Computed values

[r²SCAN on HSE06 geometries] Si (elemental silicon), Fe_{Si}, 0 charge state, spin-2, near-Cs symmetry: net spin on all the Fe atoms = 3.38 electrons, net spin on all the Si atoms = 0.62 electrons
[HSE06] m-hafnium(IV) oxide, Fe_{i}, q = +3, S = 3/2, approximately C_i symmetry: net spin on all the Fe atoms = 2.79 electrons, net spin on all the Hf atoms = -0.01 electrons, net spin on all the O atoms = 0.21 electrons